First-principles data

1. zinc-blende AlP [F-43m], Pd on Al's site: r²SCAN Bader charge of the Pd atom (defect charge -1) -0.02 e, Bader charge of the Pd atom (defect charge -2) -0.13 e
2. zinc-blende boron phosphide [F-43m, no. 216], palladium in an interstitial position: r²SCAN Bader charge of the Pd atom (defect charge +1) -0.15 e, Bader charge of the Pd atom (defect charge 0) -0.15 e